Computed values

Crystal; Symmetry; Case; Method; Remark; Result; measured
FeGa3; P42/mnm; -; LAK; -; theoretical E_gap 0.78 eV; -
Ruddlesden–Popper Zr2Ba3O7; -; -; r²SCAN; -; "polycrystalline shear modulus in the Voigt-Reuss-Hill approximation 70.50 GPa; E_VRH 179.2 GPa; elastic modulus C11 259.9 GPa; elastic modulus C12 67.47 GPa; elastic modulus C13 73.66 GPa"; -
In2NiS4 thiospinel; -; under uniaxial strain of -2.25% in the [111] direction; SevenNet-0 (machine-learned potential); -; "energy relative to the unstrained structure 2.744 meV atom⁻¹; axial stress under uniaxial loading (tensile positive) -1.829 GPa"; -
tetragonal MoAs; I4_1md; (001) plane strained biaxially by -0.5%; GGA-PBEsol; -; "a 3.310 Å; lattice constant c 11.57 Å; crystal density 8.957 g/cm³; ⟨dNN⟩ 2.529 Å; shortest Mo–X distance (X in the first shell) 2.529 Å; longest center-to-vertex distance in the Mo coordination polyhedron 2.545 Å"; -
hexagonal AlB5N6; P-62m; -4.5% [1-100] uniaxial strain, lateral dimensions fixed; DFT-LDA; -; theoretical E_gap 3.65 eV; -
cubic BiSnSrKO6; F-43m; -; GGA-PBE; -; "crystal density 6.240 g/cm³; ⟨dNN⟩ 2.252 Å; a 8.368 Å; avg. NN distance at the Sn site (6 neighbors) 2.070 Å"; -
beta-Ta2N; -; -; AM05; -; theoretical E_gap 0.00 eV; Ta2N (phase not stated): band gap 0 eV (metallic, no gap)
tetragonal CsN2; I4/mmm; -; PET-OMAD-S (machine-learned potential); -; mean atomic volume 25.4 Å³ per atom; -
Al2ZrO5; Cmcm; +1% biaxial strain in the (001) plane; r²SCAN; -; theoretical E_gap 5.30 eV; -
monoclinic Al5Cu2NiRh2; C2/m; -; GGA-PBEsol; -; mean density of states in a window of roughly ±0.2 eV centred on EF 0.311 states/eV per atom; -
monoclinic Ti2ZrPb3O9; Pm; +2.25% biaxial strain in (001), no Poisson relaxation; GGA-PBEsol; doubtful; average electron effective mass 1.07 m_0; -
BaTiO3; Pm-3m; on the lattice of BaTaO3; GGA-PBEsol; -; "Poisson's ratio (Voigt–Reuss–Hill average) 0.206; polycrystalline longitudinal sound velocity 6.592 km/s; transverse elastic wave velocity in the polycrystal 4.013 km/s; θD^el 554.1 K"; unstrained BaTiO3 (P4mm): Poisson's ratio 0.325 (298 K), longitudinal speed of sound 5.47 km/s (thickness mode of piezoelectric plate), transverse speed of sound 3.03 km/s (density 5.5 g/cm3)